Computed values

According to PBEsol+DMFT at 600 K with U = 6.2 eV, Cl₄MgMn in No. 10 (u: 6.2, double counting: following, kelvin: 600) has a magnetic-ion character at the poorer band edge in DMFT, set to 0 if gapless or if a wide band determines the gap of 50 %.

According to PBEsol+DMFT at 600 K with a fixed double counting, B2 CoFe (double counting: fixed, kelvin: 600) has a magnetic-ion character at the poorer band edge in DMFT, set to 0 if gapless or if a wide band determines the gap of 0.0 %.